DFT results

Crystal & Case & Theory & Remark & Mo–H bond length [Å] & Shortest Mo–Mo bond length [Å] & Longest Mo-Mo bond distance [Å] \\
\hline
pristine molybdenum (110) substrate & surface Mo atom (bonded to H and 10 Mo; level with the adsorbate-free surface's top heavy atom; one of 2 alike) beside the adsorbed product of the step B2H6 → H* + B2H5* (B2H6 dissociates at its B-H bond), adsorbed at an areal density of 0.89/nm² & r2SCAN+rVV10 & the product may have lower forms & 2.00 & 2.66 & 3.14 \\